Calculated properties

CCSD(T)//ωB97X-D3(BJ) predicts that the appearance of Br⁺ from gaseous CClBrI2 under electron impact (co-products: CClI2 + 2 e⁻) has a thermochemical threshold Eth(0 K) of 13.86 eV.

B2GP-PLYP-D3(BJ)//ωB97X-D3(BJ) predicts that the dissociation of gas-phase CH2FCH2 on electron capture into neutral H and a loose fragment complex of overall formula CH2FCH⁻ (parent molecule: 2-fluoroethyl radical) (remark: not checked against measurements) has a thermochemical threshold Eth(0 K) of 2.55 eV.

PBE0-D3(BJ)//ωB97X-D3(BJ) predicts that the gas-phase dissociative ionization e⁻ + AsH2(OSiMe3) → AsH2 + OSiMe3⁺ (rearranged) + 2 e⁻ (remark: not checked against measurements) has a thermochemical threshold Eth(0 K) of 9.34 eV.

CCSD(T)//ωB97X-D3(BJ) gives the dipolar dissociation (DD) channel e⁻ + CH2FO → F⁻ + [HCHO]⁺ + e⁻ (gas phase) (parent molecule: fluoromethoxy radical) (remark: not checked against measurements) a thermochemical threshold Eth(0 K) of 9.25 eV.

PBE0-D3(BJ)//ωB97X-D3(BJ) predicts that the appearance of O⁺ from gaseous SbO2Br under electron impact (co-products: SbOBr + 2 e⁻) (remark: not checked against measurements) has a thermochemical threshold Eth(0 K) of 15.97 eV.

B2GP-PLYP-D3(BJ)//ωB97X-D3(BJ) predicts that the gas-phase dissociative ionization e⁻ + TaCl5(PMe3) → TaCl4(PMe3) + Cl⁺ + 2 e⁻ (remark: not checked against measurements) has a thermochemical threshold Eth(0 K) of 16.70 eV.

PBE0-D3(BJ)//ωB97X-D3(BJ) predicts that the gas-phase dissociative ionization e⁻ + W(vinyl)F5 → WF5⁺ + C2H3 + 2 e⁻ (remark: not checked against measurements) has a thermochemical threshold Eth(0 K) of 11.39 eV.

CCSD(T)//ωB97X-D3(BJ) gives the appearance of I⁺ from gaseous CF3I under electron impact (co-products: CF3 + 2 e⁻) a thermochemical threshold Eth(0 K) of 12.50 eV.

ωB97M-V//ωB97X-D3(BJ) predicts that the gas-phase dissociative ionization e⁻ + BMe(OtBu) → BMe + OtBu⁺ (rearranged) + 2 e⁻ (remark: not checked against measurements) has a thermochemical threshold Eth(0 K) of 10.45 eV.

ωB97M-V//ωB97X-D3(BJ) gives electron-impact ion-pair formation from gas-phase W(CO)4(N2) producing W(CO)4⁻ and N2⁺ (remark: not checked against measurements) a thermochemical threshold Eth(0 K) of 15.05 eV.

B2GP-PLYP-D3(BJ)//ωB97X-D3(BJ) predicts that the gas-phase dissociative electron attachment e⁻ + MnH(CO) → Mn(CO) + H⁻ (remark: not checked against measurements; spin-contaminated; a ligand is only loosely held, with no true bond) has a thermochemical threshold Eth(0 K) of 1.37 eV.

B2GP-PLYP-D3(BJ)//ωB97X-D3(BJ) gives the gas-phase ion-pair formation e⁻ + Hf(vinyl)(OMe)3 → Hf(vinyl)(OMe)2⁺ + OCH3⁻ + e⁻ (remark: not checked against measurements) a thermochemical threshold Eth(0 K) of 9.55 eV.